At the DD-PBE0 on HSE06 geometries level, Sc substituting for Hf neighboring Ti substituting for Hf in HfO₂ (hafnium oxide) in Pca2₁ (charge 0, spin 1/2, about C1 symmetry) (remark: a lower, rearranged state exists; the electron may be partly the host's own) shows a net spin on all the Hf atoms of -0.01 electrons, a net spin on all the O atoms of 1.05 electrons, a net spin on all the Sc atoms of -0.01 electrons and a net spin on all the Ti atoms of -0.03 electrons.